harmonic transition-state theory on RPBE//rev-vdW-DF2 predicts that the reaction Ru(cyclo[C(CH2)CHCHCHCH])(MeCp)* → Ru(MeCp)* + cyclo[C(CH2)CHCHCHCH]* on Ru(0001) has a log10 of the forward rate constant in s⁻¹ (200 °C) of 12.0, a log10 of the forward rate constant in s⁻¹ (300 °C) of 12.2, a log10 of the forward rate constant in s⁻¹ (400 °C) of 12.4 and a log10 of the backward rate constant in s⁻¹ (300 °C, per site at unit coverages) of 2.1.
harmonic transition-state theory on rev-vdW-DF2 gives the reaction Ta(N(CH3)2)N* + H* → TaN* + HN(CH3)2* on N-terminated ε-TaN(10-11) (remark: this method missed its lab check on barriers; the saddle is only one stage's, and another may be higher; a lower path, on which other bonds change too, may exist; DFT didn't follow the whole path) a log10 of the forward rate constant in s⁻¹ (200 °C, per site at unit coverages) of -13.1, a log10 of the forward rate constant in s⁻¹ (300 °C, per site at unit coverages) of -8.6, a log10 of the forward rate constant in s⁻¹ (400 °C, per site at unit coverages) of -5.4 and a log10 of the backward rate constant in s⁻¹ (300 °C, per site at unit coverages) of 2.0.
harmonic transition-state theory on rev-vdW-DF2 gives the reaction BN* → B* + N* on Al/Co-terminated CoAl(110) (remark: this method missed its lab check on barriers) a log10 of the forward rate constant in s⁻¹ (200 °C) of -2.5, a log10 of the forward rate constant in s⁻¹ (300 °C) of 0.2, a log10 of the forward rate constant in s⁻¹ (400 °C) of 2.1 and a log10 of the backward rate constant in s⁻¹ (300 °C, per site at unit coverages) of 1.4.
harmonic transition-state theory on RPBE//rev-vdW-DF2 gives the reaction cyclo[C(CH2CH3)(SiH2)CHCHCHCH]* → cyclo[C(CH2CH3)(SiH)CHCHCHCH]* + H* on Si-terminated IrSi(011) (axes b < a < c) (remark: the saddle has no imaginary mode on a rigid slab) a log10 of the forward rate constant in s⁻¹ (200 °C) of 12.6, a log10 of the forward rate constant in s⁻¹ (300 °C) of 12.6, a log10 of the forward rate constant in s⁻¹ (400 °C) of 12.7 and a log10 of the backward rate constant in s⁻¹ (300 °C, per site at unit coverages) of 11.7.
harmonic transition-state theory on r2SCAN+rVV10//rev-vdW-DF2 predicts that Al(CH3)3Cl* + MoO2Cl* → Al(CH3)2Cl* + MoO2(CH3)Cl* on Mo(111) (remark: the same calculation in rev-vdW-DF2 missed its lab check on barriers; close to its periodic image, so may depend on the cell's size; the barrier may be far too high, as the path may not begin at the reactant's lowest pose; only an estimate, as no saddle converged; further bonds break past the saddle) has a log10 of the forward rate constant in s⁻¹ (200 °C, per site at unit coverages) of 2.3, a log10 of the forward rate constant in s⁻¹ (300 °C, per site at unit coverages) of 4.1, a log10 of the forward rate constant in s⁻¹ (400 °C, per site at unit coverages) of 5.5 and a log10 of the backward rate constant in s⁻¹ (300 °C, per site at unit coverages) of -7.2.
harmonic transition-state theory on rev-vdW-DF2 predicts that ScCl3(ad) → ScCl2(ad) + Cl(ad) on Al/Sc-terminated Al3Sc(111) precovered with 16.4 × 10¹⁴ Al atoms/cm² (lateral cell area: 1.16 nm²) (remark: this method missed its lab check on clean surfaces' barriers; the surface itself rearranges; the barrier may be too high, as the path starts above the reactants' lowest state; the layer rearranges into a lower form than its reference; may be too fast, as any rise to the separated fragments isn't counted) has a log10 of the forward rate constant in s⁻¹ (200 °C) of 1.5, a log10 of the forward rate constant in s⁻¹ (300 °C) of 3.5 and a log10 of the forward rate constant in s⁻¹ (400 °C) of 4.9.
harmonic transition-state theory on rev-vdW-DF2 predicts that the decomposition of surface-bound CH4 to surface-bound CH3 and hydrogen adatom on Rh(211) (remark: this method missed its lab check on barriers) has a log10 of the forward rate constant in s⁻¹ (200 °C) of 8.4, a log10 of the forward rate constant in s⁻¹ (300 °C) of 9.1, a log10 of the forward rate constant in s⁻¹ (400 °C) of 9.5, a log10 of the backward rate constant in s⁻¹ (300 °C, per site at unit coverages) of 7.0 and a log10 of the reaction probability per collision from the gas (300 °C) of -2.5.
harmonic transition-state theory on RPBE//rev-vdW-DF2 gives bond scission in SiHCl* yielding SiH* + Cl* on hexagonal MoSi2(10-11) terminated by Si atoms (remark: the saddle has no imaginary mode on a rigid slab; the surface itself rearranges) a log10 of the forward rate constant in s⁻¹ (200 °C) of 7.6, a log10 of the forward rate constant in s⁻¹ (300 °C) of 8.4, a log10 of the forward rate constant in s⁻¹ (400 °C) of 8.9 and a log10 of the backward rate constant in s⁻¹ (300 °C, per site at unit coverages) of 5.6.
harmonic transition-state theory on optB88-vdW//rev-vdW-DF2 gives NbF4_ads → NbF3_ads + F_ads on silicon-terminated NbSi2(10-12) (remark: the same calculation in rev-vdW-DF2 missed its lab check on barriers; the surface itself rearranges) a log10 of the forward rate constant in s⁻¹ (200 °C) of 7.6, a log10 of the forward rate constant in s⁻¹ (300 °C) of 8.4, a log10 of the forward rate constant in s⁻¹ (400 °C) of 9.0 and a log10 of the backward rate constant in s⁻¹ (300 °C, per site at unit coverages) of 7.2.
harmonic transition-state theory on optB88-vdW//rev-vdW-DF2 predicts that the elementary step Al(CH3CH(CH2)CH3)2* + Ta(CH3)3Cl2* → Al(CH3CH(CH2)CH3)2Cl* + Ta(CH3)3Cl* over Al3Ta(110) with Al termination (remark: the same calculation in rev-vdW-DF2 missed its lab check on barriers; an adsorbed state has a lower form, perhaps behind a barrier; a lower minimum lies just before the saddle; further bonds break past the saddle) has a log10 of the forward rate constant in s⁻¹ (200 °C, per site at unit coverages) of 13.0, a log10 of the forward rate constant in s⁻¹ (300 °C, per site at unit coverages) of 13.1 and a log10 of the forward rate constant in s⁻¹ (400 °C, per site at unit coverages) of 13.1.
harmonic transition-state theory on RPBE//rev-vdW-DF2 gives C2H4* dissociation to CH2CH* + H* on Si-terminated PtSi(011) (cell axes ordered b < a < c) a log10 of the forward rate constant in s⁻¹ (200 °C) of -5.0, a log10 of the forward rate constant in s⁻¹ (300 °C) of -1.8, a log10 of the forward rate constant in s⁻¹ (400 °C) of 0.4, a log10 of the backward rate constant in s⁻¹ (300 °C, per site at unit coverages) of -0.7 and a log10 of the reaction probability per collision from the gas (300 °C) of -8.0.
harmonic transition-state theory on optB88-vdW//rev-vdW-DF2 predicts that the reaction Co(CH2CHCH2)* → Co(CH2CHCH)* + H* on Co/Si-terminated CoSi(100) precovered with 15.4 Si per nm² (1.17 nm² cell) (remark: the same calculation in rev-vdW-DF2 missed its lab check on clean surfaces' barriers; the surface itself rearranges; the layer rearranges into a higher form than its reference, and a lower one may exist; the barrier may be too low, as DFT didn't follow the whole path) has a log10 of the forward rate constant in s⁻¹ (200 °C) of -0.3, a log10 of the forward rate constant in s⁻¹ (300 °C) of 2.0, a log10 of the forward rate constant in s⁻¹ (400 °C) of 3.6 and a log10 of the backward rate constant in s⁻¹ (300 °C, per site at unit coverages) of 3.1.
harmonic transition-state theory on rev-vdW-DF2 predicts that the surface reaction SiICH2CHCH2_ads → CH2CHCH2_ads + SiI_ads at the Ni/Si-terminated (111) surface of NiSi (remark: this method missed its lab check on barriers; the surface itself rearranges) has a log10 of the forward rate constant in s⁻¹ (200 °C) of 3.9, a log10 of the forward rate constant in s⁻¹ (300 °C) of 5.6 and a log10 of the forward rate constant in s⁻¹ (400 °C) of 6.9.
harmonic transition-state theory on optB88-vdW//rev-vdW-DF2 gives the surface reaction CH3CH2C(O)CHCHCHCH(ads) + O(ads) → CH3CHC(O)CHCHCHCH(ads) + OH(ads) on Ir(111) (remark: the same calculation in rev-vdW-DF2 missed its lab check on barriers; the barrier may be too low, as DFT didn't follow the whole path) a log10 of the forward rate constant in s⁻¹ (200 °C, per site at unit coverages) of 4.4, a log10 of the forward rate constant in s⁻¹ (300 °C, per site at unit coverages) of 5.8, a log10 of the forward rate constant in s⁻¹ (400 °C, per site at unit coverages) of 6.8 and a log10 of the backward rate constant in s⁻¹ (300 °C, per site at unit coverages) of 5.8.
harmonic transition-state theory on rev-vdW-DF2 predicts that the reaction Mo((CH3)3CN)(NH3)* → Mo((CH3)3CN)* + NH3* on Mo/N-terminated β-Mo2N(001) (remark: this method missed its lab check on barriers) has a log10 of the forward rate constant in s⁻¹ (200 °C) of 6.0, a log10 of the forward rate constant in s⁻¹ (300 °C) of 7.3 and a log10 of the forward rate constant in s⁻¹ (400 °C) of 8.2.
harmonic transition-state theory on r2SCAN+rVV10//rev-vdW-DF2 predicts that the reaction Al(C2H5)2(acac)* → Al(C2H5)(acac)* + C2H5* on Al/Ir-terminated IrAl(110) (acac: acetylacetonate) (remark: the same calculation in rev-vdW-DF2 missed its lab check on barriers; a bond is so stretched that an adsorbate may be little more than its pieces) has a log10 of the forward rate constant in s⁻¹ (200 °C) of 10.4, a log10 of the forward rate constant in s⁻¹ (300 °C) of 11.0 and a log10 of the forward rate constant in s⁻¹ (400 °C) of 11.3.